We ran r²SCAN+rVV10 on the clean Rh(100) surface after uptake of 7.0 Cl atoms/nm² (surface unit cell of 1.15 nm²) (remark: from a provisional projection; its electronic state is in doubt; r2SCAN+rVV10's magnetism here may be an artefact) and found that its ICOHP(Cl-Rh), mean for added Cl bonded to 4 Rh is -1.41 eV and its average covalent bond order ICOBI between Cl and Rh for newly added Cl bonded to 4 Rh is 0.19.